First-principles data

At the PBEsol + a Boltzmann size-effect model level, orthorhombic intermetallic LuCu$_2$ [Imma] (monocrystalline, zero surface specularity, mean over crystallographic orientations) (remark: not checked against measurements; its bulk resistivity comes from a calculation that missed its lab check) shows an electrical resistivity at T = 295 K for a square cross-section interconnect line with 5 nm width of 46.4 μΩ cm, an electrical resistivity at T = 295 K for a square cross-section interconnect line with 10 nm width of 32.3 μΩ cm, an electrical resistivity at T = 295 K for a square cross-section interconnect line with 20 nm width of 25.2 μΩ cm and an electrical resistivity at T = 295 K for a square cross-section interconnect line with 50 nm width of 21.1 μΩ cm.
At the r2SCAN + a Boltzmann size-effect model level, orthorhombic intermetallic LiRh$_3$ [Imm2] ((100) single crystal, in-plane transport perpendicular to [001], fully diffuse surface scattering (p = 0)) (remark: not checked against measurements; its bulk resistivity comes from a calculation that missed its lab check) shows an electrical resistivity at T = 295 K for a square cross-section interconnect line with 5 nm width of 34.8 μΩ cm, an electrical resistivity at T = 295 K for a square cross-section interconnect line with 10 nm width of 26.8 μΩ cm and an electrical resistivity at T = 295 K for a square cross-section interconnect line with 20 nm width of 22.6 μΩ cm.
According to r2SCAN + a Boltzmann size-effect model, orthorhombic intermetallic HfAu$_3$ [Pmmn] ((111)-oriented top face, current lying in the (111) plane and normal to [10$\bar{1}$], single-crystalline, specularity p = 0, a axis shorter than b) (remark: not checked against measurements; its bulk resistivity comes from a calculation that missed its lab check) has an electrical resistivity at T = 295 K for a square cross-section interconnect line with 5 nm width of 40.4 μΩ cm, an electrical resistivity at T = 295 K for a square cross-section interconnect line with 10 nm width of 28.7 μΩ cm and an electrical resistivity at T = 295 K for a square cross-section interconnect line with 20 nm width of 22.9 μΩ cm.
According to r2SCAN + a Boltzmann size-effect model, MoB [I41/amd] ((110) top surface, current in that plane and perpendicular to [1-10], single crystal with fully diffuse surfaces) (remark: not checked against measurements; its bulk resistivity comes from a calculation that missed its lab check) has an electrical resistivity at T = 295 K for a square cross-section interconnect line with 5 nm width of 46.8 μΩ cm, an electrical resistivity at T = 295 K for a square cross-section interconnect line with 10 nm width of 31.0 μΩ cm and an electrical resistivity at T = 295 K for a square cross-section interconnect line with 20 nm width of 23.3 μΩ cm.
According to r2SCAN + a Boltzmann size-effect model, D1a WNi$_4$ ((001) single crystal, in-plane transport perpendicular to [100], fully diffuse surface scattering (p = 0)) (remark: not checked against measurements; its bulk resistivity comes from a calculation that missed its lab check) has an electrical resistivity at T = 295 K for a square cross-section interconnect line with 5 nm width of 63.2 μΩ cm, an electrical resistivity at T = 295 K for a square cross-section interconnect line with 10 nm width of 47.6 μΩ cm and an electrical resistivity at T = 295 K for a square cross-section interconnect line with 20 nm width of 39.8 μΩ cm.
At the r2SCAN + a Boltzmann size-effect model level, Nb5B6 [Cmmm] ((001) top surface, current in that plane and perpendicular to [100], single crystal with fully diffuse surfaces, with the a axis shorter than b) (remark: not checked against measurements; its bulk resistivity comes from a calculation that missed its lab check) shows an electrical resistivity at T = 295 K for a square cross-section interconnect line with 5 nm width of 33.2 μΩ cm, an electrical resistivity at T = 295 K for a square cross-section interconnect line with 10 nm width of 22.6 μΩ cm and an electrical resistivity at T = 295 K for a square cross-section interconnect line with 20 nm width of 17.3 μΩ cm.